Calculated properties

Cd4SeS3 in P-43m / Stillinger-Weber (force field) / mean atomic volume: 26 Å³ per atom
RuIr3GeSi3 in R3 / PBEsol / mean atomic volume: 13 Å³ per atom